Compound & Case & Functional & Average zinc–host bond length in the first atomic layer of the surface [Å] & Average bond length between Zn in the second atomic layer and its host neighbors [Å] & Mean Zn–host bond length with Zn two atomic layers below the topmost layer [Å] & d̄_Zn-host, fourth atomic layer [Å] & Average Zn–host bond length for Zn in the sixth atomic layer [Å] \\
\hline
bare InSb(110) & neutral Zn atom on In's site, 1.80 nm² slab cell & r2SCAN+rVV10 & 2.62 & 2.67 & 2.65 & 2.65 & 2.65 \\